Q: What does r2SCAN (Freysoldt) give for three-coordinate oxygen vacancy neighboring strontium in HfO2 at a relative chemical potential Δμ(O) of −2 eV?
A: The first-electron trap depth is 1.34 eV, the first-electron optical trap depth is 2.29 eV, the effective correlation energy U is 0.996 eV and the E_bind is 1.87 eV.